* AsGaInP in Pmm2, [010] axis strained uniaxially by +2.4%: PBE (remark: without LO-TO splitting) highest optical phonon frequency at Γ 301 1/cm
* Fe3P2O10 in C2/m, +2% uniaxial strain along [100]: MACE-MPA-0 (machine-learned potential) elastic strain energy 1.792 meV atom⁻¹, σ (uniaxial, tension positive) 2.372 GPa